DFT results

r2SCAN+rVV10 run on MgHfNi2 (space group Fm-3m) finished: density of states within about 0.2 eV of the Fermi level = 0.632 states/eV per atom, mean Fermi velocity = 5.383 10⁵ m/s
BEEF-vdW run on Mo2RhNi (space group No. 47) finished: density of states within about 0.2 eV of the Fermi level = 0.823 states/eV per atom, mean Fermi velocity = 3.517 10⁵ m/s
SCAN run on ZrIr2SSe5 (space group Cm), at 3 GPa finished: density of states within about 0.2 eV of the Fermi level = 0.462 states/eV per atom
LDA+SOC run on Si2CGe (space group No. 186), -2.25% biaxial strain in (0001), no Poisson relaxation finished: density of states within about 0.2 eV of the Fermi level = 0.210 states/eV per atom
LDA run on SnZrSe3Te (space group P3m1) finished: density of states within about 0.2 eV of the Fermi level = 0.164 states/eV per atom
r2SCAN run on Hf2GaBi3 (space group No. 115), -4.5% biaxial strain in (001), no Poisson relaxation finished: density of states within about 0.2 eV of the Fermi level = 0.347 states/eV per atom, energy relative to the unstrained cell = 71.32 meV/atom, mean in-plane stress, positive in tension = -11.88 GPa
HSE06 run on α-W, +1.5% [110] uniaxial strain finished: density of states within about 0.2 eV of the Fermi level = 0.301 states/eV per atom, mean Fermi velocity = 9.930 10⁵ m/s
r2SCAN+D3(BJ)+SOC run on Heusler HfPd2Sn (space group No. 225), (001)-plane biaxial strain: -0.8% finished: density of states within about 0.2 eV of the Fermi level = 0.373 states/eV per atom, mean Fermi velocity = 5.508 10⁵ m/s, energy relative to the unstrained cell = -0.293 meV/atom, mean in-plane stress, positive in tension = 0.253 GPa
PBEsol run on TiNb2Ta2N5 (space group P3m1), on the lattice of TiNb2Mo2N5 finished: density of states within about 0.2 eV of the Fermi level = 0.272 states/eV per atom
r2SCAN run on Mo2Zn (space group P-3m1) finished: density of states within about 0.2 eV of the Fermi level = 0.339 states/eV per atom, mean Fermi velocity = 6.142 10⁵ m/s, Drude plasma energy (mean over directions) = 5.054 eV, Drude plasma energy (in the basal plane) = 5.335 eV, Drude plasma energy (along c) = 4.439 eV, resistivity times mean free path, ρλ (mean over directions) = 13.53 10⁻¹⁶ Ω m²
r2SCAN run on V2NbSb (space group No. 40), constrained to the Ti2NbSb lattice finished: density of states within about 0.2 eV of the Fermi level = 0.601 states/eV per atom
r2SCAN-L run on L12 TiIr3 (space group Pm-3m) finished: density of states within about 0.2 eV of the Fermi level = 0.725 states/eV per atom, mean Fermi velocity = 4.568 10⁵ m/s